Simulation summary

Cu2GaAlSe4 (I-4), neutral Al vacancy, 40-atom cell by DFT-LDA -> computed max. energy gap near EF 0.636 eV, computed HOMO-LUMO gap 0.000 eV [measured: undoped CuAl0.5Ga0.5Se2 (alloy): band gap 2.21 eV (single crystal, 10 K, from A exciton series, wavelength-modulated reflectivity)]
ordered W₀.₂₅Mo₀.₇₅SeTe (P3m1), I atom occupying a Te lattice site (site 1 of 4), 1/12 substitution by PBE+D3(BJ) (remark: doubtful) -> net spin magnetization integrated over the cell 0.229 μ_B, largest on-site spin moment 0.044 μ_B
BeCoNiGe (F-43m), (110) surface, 3.9 Å film by DFT (PBEsol) -> net magnetization 0.0 Bohr magnetons per atom
ordered Si₀.₅Ge₀.₅ (Pm), neutral Ge self-interstitial, silicon-rich, 32 atoms/cell by vdW-DF2 (remark: doubtful: it includes the strain energy of another functional's geometry) -> defect formation enthalpy ΔHf 4.4 eV
C1 Hf1 Si1 Ti1 (Pmn2₁), (100) face, 6.1 Å slab by DFT (PBEsol) -> work function Φ 3.2 eV
Ba4F4BrClI2 (I4mm) by HSEsol -> computed energy gap 5.3 eV
Sn2S3Te (P3m1), neutral S vacancy (site 1 of 3), 24-atom cell by PBE+D3(BJ) -> near-Fermi-level density of states (DOS, window half-width ≈ 0.4 eV) 0.288 states/eV per atom
C1 Hf6 N5 (C2/m) by DFT (PBEsol) -> formation energy per atom -1.9 eV per atom